Relaxed structures from a DFT study of interstitial Co at the perfect 60° dislocation in Si (Fd-3m)

They can include metastable forms and reference structures, such as a clean host or a free molecule. Learned potentials proposed many of the starting structures, and made any amorphous part.

The defect in the dipole's cell (CoSi576, net moment 1 μB), relaxed in r2SCAN:
577
Lattice="18.2425 -18.9558 -1.0481 21.6862 18.9558 0.6063 0 0 15.3992" pbc="T T T"
Si 23.843 -0.398 -0.19
Si 25.989 0.446 -0.205
Si 17.629 -2.758 -0.062
Si 19.824 -16.197 0.012
Si 22.109 -15.402 0.023
Si 20.05 -6.718 0.05
Si 22.261 -5.923 0.048
Si 15.478 -3.591 0.007
Si 22.107 -3.557 -0.036
Si 24.315 -2.738 -0.017
Si 15.483 -15.421 0.05
Si 15.642 -13.072 0.135
Si 22.273 -13.034 0.071
Si 24.546 -12.274 0.111
Si 17.846 -12.241 0.087
Si 17.892 -9.882 0.106
Si 24.59 -9.88 0.108
Si 20.103 -9.081 0.082
Si 13.5 -6.821 0.147
Si 26.834 -6.661 0.12
Si 15.642 -5.942 0.088
Si 29.071 -3.333 0.133
Si 11.295 -3.175 0.144
Si 13.542 -9.138 0.179
Si 26.845 -9.084 0.166
Si 29.083 -5.779 0.182
Si 31.493 -2.685 0.344
Si 10.89 -0.927 0.332
Si 11.336 -9.846 0.356
Si 32.21 -0.403 0.44
Si 9.125 -6.139 0.483
Si 38.783 -0.418 0.51
Si 6.912 -6.784 0.605
Si 9.14 -3.853 0.588
Si 34.469 0.327 0.551
Si 34.961 2.736 0.684
Si 4.985 -2.748 0.757
Si 30.842 3.829 0.885
Si 33.016 6.811 0.913
Si 5.429 -0.412 0.97
Si 7.705 0.309 1.039
Si 1.137 0.417 0.975
Si 30.817 6.119 0.999
Si 8.399 2.618 1.133
Si 28.599 9.865 1.141
Si 29.063 0.911 1.151
Si 28.673 3.163 1.329
Si 10.843 3.286 1.341
Si 10.841 5.739 1.295
Si 26.443 6.82 1.335
Si 13.086 9.053 1.313
Si 26.398 9.138 1.308
Si 24.298 13.07 1.349
Si 17.681 5.911 1.431
Si 24.301 5.938 1.394
Si 13.095 6.629 1.359
Si 19.891 6.711 1.43
Si 19.836 9.075 1.399
Si 15.342 9.855 1.372
Si 22.047 9.88 1.376
Si 15.385 12.249 1.368
Si 22.092 12.24 1.394
Si 17.655 13.028 1.409
Si 24.45 15.421 1.418
Si 15.627 2.725 1.494
Si 22.317 2.75 1.54
Si 17.837 3.546 1.513
Si 24.468 3.584 1.473
Si 17.806 15.402 1.451
Si 20.098 16.195 1.471
Si 13.977 -0.455 1.673
Si 20.548 -0.412 1.722
Si 27.197 -0.295 1.749
Si 16.117 0.389 1.661
Si 22.727 0.407 1.727
Si 18.755 -15.392 1.944
Si 18.757 -3.566 1.879
Si 25.541 -3.5 1.941
Si 14.376 -2.804 1.926
Si 20.941 -2.76 1.867
Si 16.516 -16.222 1.962
Si 18.929 -13.033 2.002
Si 21.168 -12.235 1.997
Si 21.219 -9.868 2.006
Si 16.796 -9.094 2.037
Si 23.457 -9.081 2.022
Si 16.738 -6.741 2.012
Si 23.418 -6.701 1.985
Si 18.922 -5.926 1.967
Si 25.652 -5.886 2.021
Si 12.362 -3.901 2.049
Si 27.781 -2.614 1.996
Si 14.579 -12.259 2.067
Si 14.612 -9.921 2.097
Si 27.972 -9.927 2.11
Si 30.224 -6.629 2.133
Si 12.433 -6.182 2.126
Si 32.514 -5.892 2.242
Si 10.232 -9.145 2.317
Si 32.626 -3.508 2.277
Si 34.967 -2.753 2.343
Si 31.185 0.699 2.251
Si 10.225 -6.848 2.374
Si 8.12 -2.95 2.549
Si 35.505 -0.416 2.469
Si 37.77 0.399 2.455
Si 5.863 -5.964 2.554
Si 33.968 3.599 2.64
Si 5.934 -3.637 2.65
Si 10.843 -0.894 2.777
Si 31.769 2.921 2.763
Si 34.064 5.933 2.774
Si 2.18 -0.396 2.899
Si 4.471 0.405 2.938
Si 8.564 -0.668 2.96
Si 4.952 2.741 2.996
Si 29.722 6.822 2.974
Si 29.7 9.128 3.036
Si 7.299 3.463 3.061
Si 7.419 5.854 3.093
Si 27.555 6.049 3.24
Si 9.708 6.594 3.197
Si 11.961 9.894 3.219
Si 25.309 9.938 3.227
Si 12.152 2.624 3.322
Si 14.289 5.874 3.305
Si 16.524 6.689 3.344
Si 23.195 6.729 3.318
Si 16.483 9.068 3.307
Si 23.137 9.085 3.295
Si 18.719 9.863 3.324
Si 18.767 12.234 3.332
Si 25.341 12.264 3.26
Si 21.008 13.033 3.329
Si 25.573 2.797 3.411
Si 14.401 3.492 3.384
Si 21.182 3.56 3.446
Si 27.663 3.723 3.359
Si 21.011 5.919 3.362
Si 21.176 15.395 3.386
Si 23.422 16.222 3.371
Si 12.691 0.306 3.502
Si 19 2.748 3.46
Si 17.227 -0.422 3.627
Si 19.391 0.401 3.618
Si 23.931 -0.39 3.677
Si 26.098 0.486 3.675
Si 22.108 -3.554 3.813
Si 17.635 -2.765 3.794
Si 24.323 -2.74 3.835
Si 19.816 -16.194 3.859
Si 15.468 -15.426 3.901
Si 22.101 -15.395 3.871
Si 22.27 -13.029 3.92
Si 17.841 -12.247 3.936
Si 20.101 -9.083 3.929
Si 20.049 -6.718 3.896
Si 15.64 -5.954 3.942
Si 22.262 -5.922 3.896
Si 15.488 -3.599 3.851
Si 11.217 -2.994 3.859
Si 15.632 -13.072 3.974
Si 24.544 -12.268 3.958
Si 17.889 -9.887 3.955
Si 24.591 -9.876 3.955
Si 26.847 -9.079 4.014
Si 26.836 -6.654 3.968
Si 29.086 -5.769 4.028
Si 29.076 -3.319 3.976
Si 13.544 -9.18 4.055
Si 13.511 -6.869 4.05
Si 11.339 -9.907 4.197
Si 31.498 -2.648 4.183
Si 32.058 -0.312 4.2
Si 9.133 -6.09 4.326
Si 34.395 0.419 4.347
Si 6.921 -6.759 4.447
Si 9.132 -3.792 4.416
Si 38.796 -0.424 4.369
Si 5.007 -2.749 4.623
Si 34.926 2.743 4.552
Si 33.021 6.738 4.735
Si 1.125 0.421 4.819
Si 30.811 3.776 4.767
Si 5.527 -0.423 4.862
Si 30.808 6.076 4.86
Si 7.873 0.29 4.977
Si 8.432 2.624 4.994
Si 28.603 9.886 4.986
Si 10.848 5.744 5.149
Si 26.43 6.859 5.13
Si 26.395 9.169 5.128
Si 10.858 3.295 5.2
Si 24.302 5.943 5.239
Si 13.1 6.632 5.21
Si 13.089 9.056 5.164
Si 15.345 9.854 5.224
Si 22.048 9.881 5.228
Si 15.39 12.246 5.221
Si 22.091 12.244 5.248
Si 24.303 13.066 5.211
Si 15.618 2.724 5.342
Si 28.721 2.986 5.319
Si 24.461 3.588 5.326
Si 17.679 5.906 5.282
Si 19.89 6.71 5.284
Si 19.835 9.078 5.253
Si 17.66 13.021 5.261
Si 17.823 15.389 5.309
Si 24.462 15.421 5.283
Si 20.107 16.19 5.323
Si 22.312 2.755 5.382
Si 17.834 3.539 5.365
Si 13.847 -0.502 5.496
Si 16.015 0.376 5.496
Si 22.718 0.411 5.545
Si 20.554 -0.413 5.554
Si 18.76 -3.57 5.732
Si 20.943 -2.761 5.716
Si 27.245 -0.324 5.67
Si 16.503 -16.228 5.814
Si 18.747 -15.4 5.796
Si 21.164 -12.241 5.848
Si 23.414 -6.707 5.835
Si 18.929 -5.928 5.817
Si 12.29 -3.735 5.811
Si 25.537 -3.511 5.793
Si 14.378 -2.81 5.763
Si 18.923 -13.04 5.853
Si 14.594 -12.273 5.925
Si 21.215 -9.872 5.856
Si 16.8 -9.093 5.888
Si 23.454 -9.087 5.872
Si 16.745 -6.739 5.862
Si 12.386 -6.061 5.939
Si 25.648 -5.894 5.873
Si 27.784 -2.643 5.853
Si 14.629 -9.947 5.956
Si 27.974 -9.921 5.959
Si 30.226 -6.62 5.98
Si 10.243 -9.15 6.148
Si 32.514 -5.877 6.085
Si 32.632 -3.486 6.116
Si 10.221 -6.845 6.207
Si 34.975 -2.754 6.19
Si 31.367 0.648 6.214
Si 35.454 -0.418 6.265
Si 37.741 0.39 6.291
Si 5.879 -5.96 6.409
Si 8.179 -2.945 6.422
Si 29.088 0.882 6.39
Si 5.976 -3.629 6.514
Si 34.004 3.624 6.531
Si 31.821 2.927 6.632
Si 34.074 5.95 6.632
Si 2.154 -0.39 6.735
Si 4.428 0.417 6.75
Si 4.948 2.747 6.836
Si 29.717 6.839 6.817
Si 8.765 -0.722 6.918
Si 7.297 3.478 6.9
Si 7.418 5.864 6.937
Si 29.705 9.141 6.878
Si 9.708 6.601 7.045
Si 27.581 3.895 7.132
Si 27.507 6.176 7.057
Si 23.143 9.086 7.145
Si 11.962 9.901 7.068
Si 25.327 9.912 7.087
Si 25.358 12.25 7.116
Si 12.155 2.592 7.18
Si 14.397 3.481 7.236
Si 14.286 5.866 7.156
Si 21.02 5.917 7.213
Si 16.521 6.682 7.194
Si 23.204 6.732 7.169
Si 16.482 9.062 7.156
Si 18.716 9.865 7.177
Si 18.762 12.237 7.19
Si 21.003 13.033 7.182
Si 21.167 15.395 7.242
Si 23.407 16.228 7.217
Si 19.006 2.747 7.311
Si 25.569 2.793 7.254
Si 21.191 3.556 7.3
Si 17.225 -0.418 7.445
Si 12.754 0.278 7.424
Si 23.822 -0.403 7.513
Si 19.403 0.4 7.452
Si 25.961 0.44 7.5
Si 17.627 -2.76 7.637
Si 19.819 -16.198 7.71
Si 22.106 -15.403 7.722
Si 20.047 -6.722 7.749
Si 22.258 -5.926 7.746
Si 15.477 -3.595 7.706
Si 22.103 -3.561 7.662
Si 24.31 -2.741 7.68
Si 15.481 -15.429 7.77
Si 15.637 -13.078 7.835
Si 22.272 -13.034 7.771
Si 24.546 -12.273 7.81
Si 17.842 -12.247 7.789
Si 17.889 -9.888 7.806
Si 24.592 -9.878 7.806
Si 20.1 -9.084 7.781
Si 13.498 -6.829 7.845
Si 26.839 -6.654 7.818
Si 15.64 -5.948 7.786
Si 29.089 -3.313 7.832
Si 11.295 -3.175 7.842
Si 13.54 -9.148 7.875
Si 26.848 -9.08 7.865
Si 29.091 -5.766 7.881
Si 11.343 -9.885 8.046
Si 31.528 -2.646 8.042
Si 10.89 -0.927 8.029
Si 32.221 -0.337 8.134
Si 9.125 -6.137 8.178
Si 38.769 -0.414 8.228
Si 34.493 0.4 8.233
Si 6.912 -6.787 8.304
Si 9.139 -3.853 8.285
Si 34.949 2.734 8.428
Si 4.983 -2.747 8.457
Si 30.81 3.826 8.598
Si 33.033 6.762 8.586
Si 5.428 -0.412 8.669
Si 7.704 0.311 8.739
Si 1.128 0.416 8.681
Si 30.82 6.114 8.703
Si 29.031 0.915 8.828
Si 8.399 2.619 8.832
Si 28.6 9.862 8.841
Si 28.648 3.165 9.035
Si 10.843 3.287 9.04
Si 10.842 5.739 8.994
Si 26.444 6.818 9.036
Si 13.087 9.054 9.011
Si 26.399 9.137 9.008
Si 24.298 13.07 9.049
Si 17.682 5.91 9.131
Si 24.302 5.936 9.095
Si 13.096 6.629 9.057
Si 19.892 6.711 9.13
Si 19.836 9.076 9.1
Si 15.344 9.853 9.069
Si 22.047 9.881 9.076
Si 15.388 12.246 9.064
Si 22.091 12.241 9.096
Si 17.655 13.034 9.119
Si 24.448 15.422 9.119
Si 15.629 2.725 9.194
Si 22.322 2.749 9.243
Si 17.838 3.545 9.213
Si 24.474 3.583 9.177
Si 17.81 15.41 9.177
Si 20.101 16.197 9.181
Si 13.977 -0.456 9.373
Si 20.546 -0.412 9.426
Si 27.181 -0.3 9.448
Si 16.118 0.388 9.361
Si 22.724 0.406 9.434
Si 18.759 -15.392 9.647
Si 18.756 -3.566 9.578
Si 25.536 -3.504 9.636
Si 14.376 -2.805 9.625
Si 20.941 -2.76 9.566
Si 16.523 -16.222 9.678
Si 18.929 -13.032 9.704
Si 21.168 -12.236 9.696
Si 21.219 -9.869 9.705
Si 16.794 -9.096 9.736
Si 23.456 -9.082 9.721
Si 16.737 -6.742 9.711
Si 23.416 -6.703 9.682
Si 18.921 -5.927 9.666
Si 25.649 -5.89 9.718
Si 12.362 -3.902 9.746
Si 27.774 -2.619 9.689
Si 14.576 -12.264 9.769
Si 14.61 -9.925 9.796
Si 27.971 -9.929 9.808
Si 30.221 -6.634 9.83
Si 12.434 -6.184 9.822
Si 32.513 -5.901 9.934
Si 31.136 0.683 9.945
Si 10.234 -9.15 9.999
Si 32.622 -3.521 9.97
Si 10.227 -6.852 10.064
Si 34.954 -2.732 10.067
Si 8.121 -2.949 10.246
Si 35.456 -0.377 10.199
Si 37.744 0.404 10.176
Si 5.863 -5.964 10.252
Si 5.934 -3.637 10.349
Si 33.964 3.576 10.391
Si 10.844 -0.894 10.475
Si 31.759 2.896 10.463
Si 34.063 5.918 10.478
Si 2.18 -0.396 10.601
Si 4.471 0.405 10.638
Si 8.565 -0.668 10.659
Si 4.951 2.741 10.694
Si 29.727 6.819 10.678
Si 29.702 9.125 10.738
Si 7.298 3.463 10.759
Si 7.418 5.853 10.792
Si 27.558 6.049 10.942
Si 9.708 6.593 10.895
Si 11.96 9.891 10.916
Si 25.31 9.937 10.926
Si 12.152 2.623 11.021
Si 14.289 5.874 11.004
Si 16.524 6.688 11.042
Si 23.196 6.729 11.018
Si 16.483 9.067 11.005
Si 23.138 9.084 10.994
Si 18.719 9.863 11.025
Si 18.766 12.233 11.037
Si 25.342 12.264 10.959
Si 21.007 13.033 11.032
Si 25.58 2.797 11.12
Si 14.4 3.492 11.082
Si 21.184 3.56 11.147
Si 27.669 3.724 11.076
Si 21.012 5.919 11.062
Si 21.175 15.395 11.093
Si 23.422 16.222 11.074
Si 12.691 0.305 11.201
Si 19.001 2.748 11.161
Si 17.226 -0.421 11.329
Si 19.391 0.402 11.321
Si 23.939 -0.388 11.383
Si 26.111 0.487 11.385
Si 22.11 -3.551 11.512
Si 17.636 -2.764 11.494
Si 24.325 -2.738 11.534
Si 19.823 -16.195 11.559
Si 15.489 -15.407 11.616
Si 22.104 -15.396 11.57
Si 22.27 -13.03 11.619
Si 17.848 -12.236 11.638
Si 20.105 -9.078 11.629
Si 20.052 -6.714 11.595
Si 15.641 -5.951 11.64
Si 22.264 -5.919 11.594
Si 15.489 -3.597 11.55
Si 11.218 -2.995 11.557
Si 15.642 -13.059 11.676
Si 24.543 -12.272 11.657
Si 17.894 -9.878 11.655
Si 24.587 -9.881 11.655
Si 26.841 -9.09 11.713
Si 13.512 -6.864 11.748
Si 26.824 -6.671 11.666
Si 29.069 -5.796 11.725
Si 29.041 -3.36 11.669
Si 13.545 -9.174 11.752
Si 31.966 -0.424 11.846
Si 11.335 -9.885 11.889
Si 31.438 -2.728 11.862
Si 9.134 -6.092 12.019
Si 6.922 -6.758 12.146
Si 9.133 -3.794 12.111
Si 38.794 -0.424 12.072
Si 34.249 0.393 12.078
Si 5.009 -2.749 12.322
Si 34.959 2.783 12.309
Si 33.013 6.766 12.415
Si 1.124 0.422 12.52
Si 30.841 3.763 12.473
Si 5.53 -0.424 12.559
Si 30.814 6.069 12.565
Si 7.875 0.289 12.676
Si 8.432 2.624 12.693
Si 28.603 9.889 12.685
Si 10.848 5.743 12.849
Si 26.431 6.859 12.831
Si 26.396 9.17 12.827
Si 10.858 3.294 12.899
Si 24.303 5.944 12.939
Si 13.099 6.63 12.908
Si 13.087 9.054 12.862
Si 15.344 9.853 12.922
Si 22.048 9.88 12.927
Si 15.387 12.243 12.918
Si 22.093 12.242 12.947
Si 24.304 13.066 12.91
Si 15.616 2.725 13.041
Si 28.746 2.989 13.037
Si 24.463 3.589 13.029
Si 17.677 5.907 12.982
Si 19.89 6.708 12.983
Si 19.836 9.074 12.951
Si 17.656 13.022 12.963
Si 17.81 15.392 13.018
Si 24.465 15.42 12.982
Si 20.098 16.192 13.027
Si 22.314 2.756 13.084
Si 17.833 3.54 13.064
Si 13.845 -0.501 13.196
Si 16.013 0.377 13.196
Si 22.724 0.412 13.248
Si 20.559 -0.411 13.256
Si 18.764 -3.565 13.432
Si 20.947 -2.758 13.417
Si 27.298 -0.31 13.372
Si 16.526 -16.224 13.514
Si 18.761 -15.395 13.496
Si 21.168 -12.238 13.548
Si 23.414 -6.704 13.534
Si 18.934 -5.922 13.517
Si 12.29 -3.733 13.51
Si 25.537 -3.508 13.493
Si 14.378 -2.809 13.463
Si 18.929 -13.034 13.552
Si 14.615 -12.244 13.626
Si 21.217 -9.869 13.556
Si 16.809 -9.079 13.588
Si 23.455 -9.085 13.572
Si 16.749 -6.728 13.562
Si 12.386 -6.058 13.639
Si 25.649 -5.894 13.572
Si 27.783 -2.645 13.552
Si 14.637 -9.923 13.657
Si 27.97 -9.927 13.659
Si 30.216 -6.632 13.68
Si 10.24 -9.139 13.846
Si 32.505 -5.893 13.784
Si 32.597 -3.507 13.81
Si 10.219 -6.836 13.906
Si 34.931 -2.751 13.883
Si 31.455 0.605 13.88
Si 35.459 -0.414 13.956
Si 37.741 0.4 13.987
Si 5.88 -5.959 14.108
Si 8.182 -2.948 14.121
Si 29.156 0.898 14.116
Co 33.879 1.529 14.101
Si 5.978 -3.628 14.213
Si 34.075 3.797 14.225
Si 31.893 2.928 14.325
Si 34.066 6.082 14.346
Si 2.161 -0.391 14.43
Si 4.433 0.416 14.448
Si 4.95 2.747 14.536
Si 29.717 6.844 14.513
Si 8.766 -0.725 14.617
Si 7.298 3.477 14.6
Si 7.417 5.862 14.637
Si 29.704 9.146 14.577
Si 9.707 6.598 14.745
Si 27.589 3.895 14.837
Si 27.51 6.177 14.758
Si 23.143 9.086 14.844
Si 11.958 9.893 14.768
Si 25.327 9.913 14.785
Si 25.36 12.25 14.815
Si 12.154 2.592 14.88
Si 14.396 3.482 14.936
Si 14.285 5.866 14.856
Si 21.019 5.917 14.912
Si 16.52 6.684 14.894
Si 23.204 6.732 14.868
Si 16.48 9.063 14.856
Si 18.716 9.86 14.874
Si 18.763 12.23 14.885
Si 21.003 13.03 14.88
Si 21.17 15.391 14.937
Si 23.409 16.227 14.914
Si 19.003 2.748 15.009
Si 25.576 2.796 14.956
Si 21.188 3.556 14.998
Si 17.225 -0.416 15.144
Si 12.753 0.278 15.125
Si 19.403 0.401 15.151
